{"formula": "HfZr2CN2", "sg": "Cmcm", "xc": "DFT-PBE", "energy of mixing from Zr3CN2 and Hf3CN2 in the I4/mmm structure [meV/atom]": 5.791}